According to r2SCAN+rVV10, wurtzite ZnS with 4.17% Ca on the cation sublattice (stress-free, one quasi-random Zn46Ca2S48 cell, single domain) has a clamped-ion piezoelectric constant e33 of -0.70 C/m², an internal-strain part of the piezoelectric constant e33 of 1.04 C/m² and a clamped-ion elastic constant C33 of 179 GPa. According to r2SCAN+rVV10, Pca2₁ Hf0.5Zr0.5O2 with 6.25% Li on cation sites, compensated by vacancies on 4.69% of O sites (stress-free, one quasi-random Hf15Zr15Li2O61 cell, single domain, axis 1 the long one and 3 along the polarization as counted from fluorite) (remark: the polar phase is strongly distorted; functionals disagree widely) has a clamped-ion piezoelectric constant e33 of 0.45 C/m² and an internal-strain part of the piezoelectric constant e33 of 0.32 C/m².